Computed values

| crystal | symmetry | method | mean interband ε2 from 800 to 2500 nm |
|---|---|---|---|
| FeNp2N3 | Immm | r2SCAN | 20 |
| Sc-Ti-Cu-Ga compound ScTiCu4Ga2 | P4/mmm, #123 | r2SCAN | 20 |
| Hf3SiC2 | P6_3/mmc, #194 | r2SCAN | 17 |
| Au-In compound Au5In | R32, #155 | r2SCAN | 37 |